Simulation summary

GaPtDy in #62
functional: DFT (r2SCAN)
L* (CIELAB colour): 75
color coordinate a*: 3
CIELAB yellow-blue coordinate b*: 8
metric chroma C*ab: 8

IrRh5 in #65
functional: DFT (r2SCAN)
L* (CIELAB colour): 92
color coordinate a*: -1
CIELAB yellow-blue coordinate b*: 3
metric chroma C*ab: 3

Pt3RhSr2As4 in #115
functional: DFT (r2SCAN)
L* (CIELAB colour): 74
color coordinate a*: 2
CIELAB yellow-blue coordinate b*: 13
metric chroma C*ab: 13

Ba2Pt3CuGe4 in P-4m2
functional: DFT (r2SCAN)
L* (CIELAB colour): 79
color coordinate a*: 1
CIELAB yellow-blue coordinate b*: 10
metric chroma C*ab: 10

HfIn in P4/mmm
functional: DFT (r2SCAN)
L* (CIELAB colour): 75
color coordinate a*: 0.00
CIELAB yellow-blue coordinate b*: 3
metric chroma C*ab: 3

Fe6ScSi6 in #191
functional: DFT (r2SCAN)
L* (CIELAB colour): 76
color coordinate a*: -1
CIELAB yellow-blue coordinate b*: 5
metric chroma C*ab: 5

V3HfB4 in #25
functional: DFT (r2SCAN)
L* (CIELAB colour): 75
color coordinate a*: 2
CIELAB yellow-blue coordinate b*: 1
metric chroma C*ab: 2

Sn12MgLa4 in #229
functional: DFT (r2SCAN)
L* (CIELAB colour): 85
color coordinate a*: 1
CIELAB yellow-blue coordinate b*: 0.00
metric chroma C*ab: 1

MnYbO4 in #141
functional: r²SCAN+U
L* (CIELAB colour): 51
color coordinate a*: -4
CIELAB yellow-blue coordinate b*: 1
metric chroma C*ab: 4

Al2ZnTi in #123
functional: DFT (r2SCAN)
L* (CIELAB colour): 78
color coordinate a*: -5
CIELAB yellow-blue coordinate b*: 6
metric chroma C*ab: 8

Sn6Ru4Mg in #121
functional: DFT (r2SCAN)
L* (CIELAB colour): 71
color coordinate a*: 1
CIELAB yellow-blue coordinate b*: -6
metric chroma C*ab: 6

GaZn2Ca2 in #71
functional: DFT (r2SCAN)
L* (CIELAB colour): 86
color coordinate a*: -2
CIELAB yellow-blue coordinate b*: 8
metric chroma C*ab: 8